Computed values

r2SCAN meta-GGA run on intermetallic Mg₈RhAg₂ in Immm finished: Rh 4d electron count per atom (filled states) = 9.0, centroid of the occupied Rh 4d PDOS (E_F = 0) = -2.04 eV, Ag 4d electron count per atom (filled states) = 9.9, centroid of the occupied Ag 4d PDOS (E_F = 0) = -5.53 eV
r2SCAN meta-GGA run on intermetallic ZrFeAl₅ in P4/mmm finished: Zr 4d electron count per atom (filled states) = 3.5, centroid of the occupied Zr 4d PDOS (E_F = 0) = -2.67 eV, Fe 3d electron count per atom (filled states) = 7.2, centroid of the occupied Fe 3d PDOS (E_F = 0) = -1.99 eV, Al 3p electron count per atom (filled states) = 2.1, centroid of the occupied Al 3p PDOS (E_F = 0) = -3.76 eV
r2SCAN meta-GGA run on intermetallic BaLaPd₂Sn₄ in Amm2 finished: Pd 4d electron count per atom (filled states) = 9.3, centroid of the occupied Pd 4d PDOS (E_F = 0) = -3.36 eV, Sn 5s electron count per atom (filled states) = 1.4, centroid of the occupied Sn 5s PDOS (E_F = 0) = -7.44 eV, Sn 5p electron count per atom (filled states) = 2.9, centroid of the occupied Sn 5p PDOS (E_F = 0) = -2.55 eV
r2SCAN meta-GGA run on Nb₅Ga₂Ge (niobium gallium germanide) in I4/mcm finished: Nb 4d electron count per atom (filled states) = 4.2, centroid of the occupied Nb 4d PDOS (E_F = 0) = -2.07 eV, Ga 4s electron count per atom (filled states) = 1.0, centroid of the occupied Ga 4s PDOS (E_F = 0) = -7.01 eV, Ga 4p electron count per atom (filled states) = 2.3, centroid of the occupied Ga 4p PDOS (E_F = 0) = -2.60 eV